DFT results

rVV10 run on Ti2WMoS2Se6 (Pmm2), -1% biaxial strain in the (010) plane finished: density of electronic states g(E) within roughly 0.4 eV on either side of the Fermi level = 0.582 states/eV per atom, E_strained − E_unstrained = 2.307 meV per atom, average in-plane normal stress (+ tensile, − compressive) = -1.791 GPa